Computed values

crystal & space group & theory & directionally averaged Drude plasma energy [eV] \\
\hline
Ho$_{2}$Rh$_{3}$Ge & R$\bar{3}$m, rhombohedral & r²SCAN, from the Fermi surface & 4.44 \\
W$_{4}$Re$_{2}$C$_{5}$ & R3m, rhombohedral & r²SCAN, from the Fermi surface & 3.46 \\
cubic SnP & - & r²SCAN, from the Fermi surface & 8.87 \\
Ge$_{4}$S$_{5}$ & C2/m, monoclinic & r²SCAN+rVV10, from the Fermi surface & 3.21 \\
B2 ScIr & Pm$\bar{3}$m, cubic & PBEsol, from the Fermi surface & 3.76 \\
Lu$_{5}$Co$_{3}$ & P4/ncc, tetragonal & PBEsol, from the Fermi surface & 1.67 \\
MgAu$_{4}$Zn$_{3}$ & P4/mmm, tetragonal & r²SCAN, from the Fermi surface & 8.63 \\
Po$_{5}$Te$_{4}$I & C2/m, monoclinic & r²SCAN+rVV10, from the Fermi surface & 4.54 \\
Mg$_{2}$SbN & P2/m, monoclinic & r²SCAN, from the Fermi surface & 6.13 \\
Ti3Ta & Fm-3m & r²SCAN+rVV10, from the Fermi surface & 4.92 \\
LaNi$_{2}$As$_{2}$ & I4/mmm, tetragonal & r²SCAN, from the Fermi surface & 4.25 \\
NdNiGe$_{2}$ & Cmcm, orthorhombic & r²SCAN, from the Fermi surface & 4.38 \\
η-Ti$_{4}$Zn$_{2}$N & - & r²SCAN, from the Fermi surface & 1.56 \\
Sn3SbTe2 & P-3m1 & r²SCAN+rVV10, from the Fermi surface & 4.85 \\
KAu$_{11}$Ga$_{20}$ & P4mm, tetragonal & r²SCAN+rVV10, from the Fermi surface & 5.20 \\
GaAl2C & P-3m1 & r²SCAN, from the Fermi surface & 5.18 \\